Q: What does DFT (PBEsol) give for MnPd (P4/mmm) (+0.75% uniaxial strain along [001])?
A: The density of states within about 0.4 eV of the Fermi level is 0.532 states/eV per atom, the largest spin moment on one atom is 3.659 μB, the energy relative to the unstrained cell is 0.304 meV/atom and the uniaxial stress, positive in tension is 0.914 GPa.
Measurements on unstrained MnPd (CuAuI type, P4/mmm) find an ordered moment of 4.4 μB (for Mn, 298 K, neutron diffraction).